DFT results

| crystal | symmetry | case | functional | remark | result |
|---|---|---|---|---|---|
| InPtLi2 | F-43m, no. 216 | - | r2SCAN+rVV10 | - | net magnetic moment μ 0.00 μB per atom |
| Pb3MoO6 | C2/c | - | a photodiode's simulation (drift-diffusion, with HSE06's gap and AMSET on r2SCAN's bands) | for evenly absorbed light, since the calculation absorbs none | photodetector bandwidth 1.95 GHz; photodiode saturation current density 2539.1 A/cm² |
| TiCrLaCaO6 | Pc, no. 7 | - | r2SCAN, with HSE06's ε∞ | - | wavenumber of the highest vibrational mode at the Brillouin zone center with TO–LO splitting 762 cm⁻¹; static birefringence Δn(0) 0.149 |
| Zr4HfN4 | I4/m, no. 87 | - | DFT-r2SCAN | - | mass per unit volume 8.29 g cm⁻³; energy above the convex hull of competing phases 27 meV/atom; atomization energy per atom 7.11 eV/atom; density of states at the Fermi level 0.45 per eV per atom |
| CuAu-ordered InGaP2 | P-4m2 | (001) surface | r2SCAN+rVV10 | - | surface formation energy 1.15 J/m2 |
| Ta3C2O | C2/m, no. 12 | - | DFT-r2SCAN | - | shear modulus 107 GPa; Young's modulus 283 GPa |
| SrGeTeO6 | P312 | - | DFT-HSE06 | - | computed energy gap 5.25 eV |
| Ta5B6 | Cmmm, no. 65 | - | r2SCAN, for the best-conducting or the mean polarisation | above a zero of ε1 at 2.52 eV that is too damped to count | energy of the lowest-lying plasmon mode for the most conducting or the mean polarization 23.73 eV |
| FeBrCl2 | C2/c, no. 15 | - | r2SCAN+U+rVV10 | - | ω_max(Γ) without LO-TO splitting 336 cm⁻¹; ratio of strongest-line to total infrared intensity (I_max/I_tot) 40 %; IR intensity of the strongest mode 344 km/mol per formula unit; volume-normalized sum of all IR mode intensities 8.02 km/mol per Å³ |
| Th2C2Te | C2/c, no. 15 | - | DFT-HSE06 | - | computed energy gap 0.00 eV |
| PtLi | P-6m2, no. 187 | - | r2SCAN+rVV10 | - | shear modulus 58 GPa; Young's modulus 151 GPa |
| MoLu2Ba3O9 | P-3m1, no. 164 | - | DFT-r2SCAN | - | r2SCAN electronic dielectric constant 4.73 |